According to PBEsol, CaRh₂GaGe [P4/nmm, #129] has a lowest optical phonon at the zone centre (negative if imaginary) of 58.04 cm⁻¹.
According to PBEsol, Pd₄Ni₅ [I4/mmm, #139] has a lowest optical phonon at the zone centre (negative if imaginary) of 112.9 cm⁻¹.
At the MACE-MPA-0 (machine-learned potential) level, NbW₂Ge₂Si₄ [I4mm, #107] shows a lowest optical phonon at the zone centre (negative if imaginary) of 91.76 cm⁻¹.
At the PBEsol level, Hf4SiP [P4/mcc] shows a lowest optical phonon at the zone centre (negative if imaginary) of 110.7 cm⁻¹.